Simulation summary

formula  symmetry  system  method  remark  valence band maximum below the vacuum level [eV]
SmVO4  I41/amd  (100) surface  r2SCAN  4f levels left out  7.47
VTi2O4  Fdd2  (0 1 0) facet  r2SCAN+U+rVV10  -  4.00
YAsTe3  P2_1/m  (0 0 1) facet  r2SCAN+rVV10  -  5.36
Ba24MnZr5O36  P-3  (11-20) surface  r2SCAN  -  3.33